According to LDA, SbB3As4 (P-4m2) has an E_f of 0.15 eV atom⁻¹.
According to PET-OMat-S (machine-learned potential), Mg2Hg2ZnSe5 (R3m) has a bulk modulus B0 of 45 GPa.
At the MACE-MPA-0 (machine-learned potential) level, Mg2RuIn (P63/mmc) (remark: without LO-TO splitting) shows an ω_max(Γ) of 263 cm-1.
According to PBEsol, BaTiN2 (P4/nmm) (remark: doubtful) has a static k value of 38.7.
At the HSE06 level, Sr2Hf3O8 (C2/m) shows a volume of 15.2 Å3/atom.
According to GFN1-xTB (tight binding), Al3P2As (I-4m2) (remark: without LO-TO splitting) has an ω_max(Γ) of 406 cm-1.
According to PET-OMAD-S (machine-learned potential), SrPbBr2Cl2 (P-4m2) has an E_f of -1.74 eV atom⁻¹.
At the PBEsol level, AlIrZn2 (I-4m2) shows an elastic stiffness constant C13 of 117.5 GPa, an elastic stiffness constant C33 of 279.7 GPa, an elastic stiffness constant C44 of 96.34 GPa, an orientationally averaged unscreened plasma frequency of 4.883 eV, an unscreened plasma energy in the basal plane of 5.262 eV and a free-carrier plasma energy in the c direction of 4.020 eV.